DFT results

r2SCAN meta-GGA run on KLiBr2 in Cmcm finished: volume = 29.4 Å³ per atom
PBEsol+DMFT run on Hf4Cr3C2N5 in No. 160, Zr incorporated on the Hf sublattice (site 3 of 4), 25% Zr finished: largest lasting moment of a d shell in the paramagnet = 2.237 μB, largest instantaneous moment of a d shell = 2.640 μB